Calculated properties

compound	symmetry	system	theory	remark	result
rhombohedral ZrCo3B2	R-3m, rhombohedral	r2SCAN lattice parameters and atomic positions	r²SCAN + Boltzmann transport with a constant mean free path	this method missed its lab check; the bands' parts of the mean Hall coefficient nearly cancel, so unequal scattering could change even its sign; so anisotropic that a polycrystal's value can lie far from the mean	weak-field ordinary Hall coefficient at 295 K with the magnetic field along the a axis 3.90 ×10⁻¹⁰ m³/C; ordinary Hall coefficient R_0 in the low-field limit (T = 295 K, H ∥ c, negative for electrons) -3.93 ×10⁻¹⁰ m³/C; 295 K ordinary Hall coeff. (low field, avg. over directions, − for electrons, + for holes) 1.29 ×10⁻¹⁰ m³/C
formation of AlI* and acac* from Al(acac)I* on the Al/Ni-terminated (110) face of NiAl	-	acac: acetylacetonate	r²SCAN+rVV10//rev-vdW-DF2	the same calculation in rev-vdW-DF2 missed its lab check	energy barrier for the surface reaction from the adsorbed initial state 1.22 eV
Cu in place of one Si atom 4.2 Å below the Ru/Si-terminated CsCl-type RuSi(110) surface	-	-	BEEF-vdW on rescaled rev-vdW-DF2 geometries	the same calculation in rev-vdW-DF2 missed its lab check on pure metals	E_sub (Cu replacing Si, solid Cu and Si as references) 1.34 eV
bare InAs(110)	-	reaction SiMe3(NMe2) → SiMe3* + NMe2* (dissociative adsorption), 1.57 nm² cell	r²SCAN+rVV10	this method missed its lab check on barriers	surface reaction barrier from the adsorbed reactant, E_act 1.63 eV; transition state energy with respect to the isolated reactants 0.51 eV; reverse activation barrier E_a(rev) 0.81 eV; overall activation energy, largest rise from any state to a later one 1.63 eV
gas-phase dissociation Si(OMe)3(OEt) → Si(OMe)3 + OEt	-	-	r²SCAN-D4//ωB97X-D3(BJ)	not checked against measurements; a structure keeps a stray imaginary mode	0 K bond dissociation energy 4.94 eV
CH3F on am-Al2O3 with a surface OH concentration of 7.2×10¹⁴ cm⁻²	-	molecular adsorption, coverage 0.90 nm⁻²	ωB97M-V//r²SCAN+rVV10	not checked against measurements; one small patch, and a learned potential made the glass; the surface is metastable, as it has a lower form	adsorbate binding energy E_b (more negative = stronger binding) -0.64 eV
amorphous Ga-Zn oxide (Ga:Zn = 1:2)	-	Ga atom (bonded to 4 O; 3.65 Å from the defect) at an O vacancy (charge +2; the missing O was bonded to 1 Ga and 2 Zn; nearest metals Zn at 2.1 Å, Ga at 2.5 Å, Zn at 2.5 Å, Ga at 2.6 Å and Ga at 3.7 Å)	LAK on r²SCAN geometries	such values missed their lab check; a learned potential made the glass	⁷¹Ga quadrupole coupling constant (C_Q) 13.5 MHz
the intermediate in the aqueous cleavage of the Sn-N bond of Sn(OH)3-NHSn(OH)3 (a cluster model of the oxidised surface of a nitride of Sn) by HF	-	3 further explicit waters, etchant at 1 mol/L, a path on which the metal first binds the new group; at this point: with the bond whole and a new group other than water on the metal	B3LYP-D4/C-PCM	-	d(Sn–N) for the bond to the leaving group 2.230 Å; length of the new Sn-F bond 2.017 Å; angle between the newly formed bond and the leaving-group bond 89 degrees
Al(N(CH3)2)2(EtCp) adsorbed on Al/Ir-terminated IrAl(110)	-	-	RPBE//rev-vdW-DF2	the same calculation in rev-vdW-DF2 missed its lab check	adsorption energy ΔE_ads (exothermic negative) -1.00 eV; formation energy taking Al(s), CH4(g), NH3(g) and H2(g) as the reference states 11.48 eV
ligand-exchange pathway from WOCl4 + Si2H6 to WH(O)Cl3 + SiH3SiH2Cl in the gas phase	-	-	transition-state theory with Eckart tunneling on PW6B95-D3(BJ)//ωB97X-D3(BJ)	not checked against measurements; part of the path wasn't followed, so the barrier may be higher	common logarithm of the high-pressure limiting rate coefficient in cm³ molecule⁻¹ s⁻¹ at 100 °C -24.3; common logarithm of the high-pressure limiting rate coefficient in cm³ molecule⁻¹ s⁻¹ at 200 °C -22.3; common logarithm of the high-pressure limiting rate coefficient in cm³ molecule⁻¹ s⁻¹ at 300 °C -20.9; common logarithm of the high-pressure limiting rate coefficient in cm³ molecule⁻¹ s⁻¹ at 400 °C -19.9
the gas-phase dissociative ionization e⁻ + ZnCl2(PMe3) → ZnCl(PMe3) + Cl⁺ + 2 e⁻	-	-	r²SCAN-D4//ωB97X-D3(BJ)	not checked against measurements	thermochemical onset at 0 K 17.67 eV
Ti(HI)(NH)I3* dissociation into Ti(NH)I3* and HI* on the N/Ti-terminated TiN(100) surface	-	-	optB88-vdW//rev-vdW-DF2	this method puts whole depositions too far uphill	ΔE of reaction with adsorbates at infinite separation -0.14 eV
GaN (space group P63mc) doped with 1.2×10²¹ cm⁻³ Zn (2.78% of the Ga sublattice)	-	non-SOC calculation, ordered array of neutral impurities, host at its undoped r2SCAN lattice constants	LAK on r²SCAN geometries	not checked against measurements; the mass is rough, as the band is strongly mixed	ratio of doped to pristine band group velocity at the Fermi level, with supercell folding corrected for 0.94
Ge:Al (Fd-3m, [Al] = 6.8×10²⁰ cm⁻³, 1.56% of Ge sites)	-	neutral dopants in a periodic supercell, undoped r2SCAN lattice parameters, without SOC, CBM taken at L	HSE06 on r²SCAN geometries	not checked against measurements	dopant-induced shift of the lowest CBM sublevel -0.011 eV; spectral weight of the lowest level of the split conduction band edge 7 %; conduction band edge shift ΔE_c on doping (second-lowest split level) 0.031 eV; fraction of conduction-band-edge spectral weight in the second lowest of the split levels 74 %; dopant-induced energy shift of the third-lowest level arising from conduction-band-edge splitting 0.242 eV; spectral weight of the third-lowest level into which the conduction band edge splits 15 %
Na adatom on a free-standing 1H-MoS2 monolayer with a single top-side S vacancy, biaxially stretched by 2%	-	adsorption minimum, atom coming from beneath the sheet	r²SCAN+rVV10	-	Na Bader charge 0.91 e; μ_Na (Hirshfeld) 0.00 μB; net magnetic moment (spin) 1 μB; shortest Na–S interatomic distance 2.74 Å
monoclinic HfO2	P21/c	As on Hf's site, charge -1, no free-carrier scattering, 1e20 defects/cm³, axes a < b < c	HSE06 (partly with r²SCAN force constants) + T-matrix and Boltzmann transport	the same calculation in r2SCAN missed its lab check on dopants that give free carriers; the defect's scattering is probably a little low; the host's anharmonic force constants fit less well than usual	lattice thermal conductivity κ_lat in the [100] direction at 300 K 12.0 W/m-K; κ_L along b at 300 K 12.8 W/m-K; κ_ph (⊥ ab, T = 300 K) 10.3 W/m-K
ferroelectric lithium niobate	-	Sn_Li	r²SCAN with HSE06 band edges	the host's gap is unsure	(3+/+) level relative to the valence band maximum 4.19 eV; (3+/+) level's depth below the conduction band minimum 0.84 eV
the gas-phase dissociative electron attachment e⁻ + MoOCl(NEtMe) → MoCl(NEtMe) + O⁻	-	-	B2GP-PLYP-D3(BJ)//ωB97X-D3(BJ)	not checked against measurements; a ground state's spin is unsure	thermochemical onset at 0 K 5.39 eV
t-phase HfO2 (P42/nmc) with 3.12% Ca (cation-site basis) and 1.56% compensating O vacancies (O-site basis)	-	Hf31CaO63 SQS supercell, one configuration, matched to the polar phase's (001) plane at 0% biaxial strain, own lowest-energy orientation	LDA	not checked against measurements	direction-averaged optical permittivity 5.12
wurtzite GaN with Zn on 25% of the cation sites and Zr on 25% of the cation sites	-	stress-free, one quasi-random Ga24Zn12Zr12N48 cell, uniform polarization reversal through the layered hexagonal structure	r²SCAN	the same calculation in r2SCAN+rVV10 missed its lab check; real films switch at far lower fields	intrinsic E_c from the steepest slope of the path (forward) 17.6 MV/cm; ideal coercive field from the steepest point of the switching energy profile, backward 18.6 MV/cm
diffusion of subsurface N toward the Al/Sc-terminated Al3Sc(111) surface	-	N_sub → N_ads between lowest-energy sites, starting depth ≤ 2.15 Å, weakest-bound of 4 adatoms per cell (4.6 nm⁻²), the rest coadsorbed	rev-vdW-DF2	not checked against measurements	energy barrier for the entire pathway, neglecting zero-point vibrational energy 0.72 eV; ZPE correction to E_a -0.02 eV; attempt frequency at 300 °C 7.8e+12 s⁻¹
one platinum atom on an unsupported 1T-PtS2 monolayer with two sulfur vacancies, one on each side, at the closest possible distance	-	at its adsorption site	r²SCAN+rVV10	this method missed its lab check	magnitude of z relative to the sheet midplane 1.52 Å
wurtzite GaN with Y on 33.3% of the cation sites	-	(0001) film at +3% biaxial strain, one quasi-random Ga32Y16N48 cell	PBEsol	not checked against measurements	a-axis lattice constant 3.499 Å; c 5.122 Å
aqueous [RuF3(H2O)3]	-	octahedral, doublet	ωB97M-V/SMD//B3LYP-D4 with 12 explicit outer waters	-	summed IAO partial charge of the outer waters 0.15 e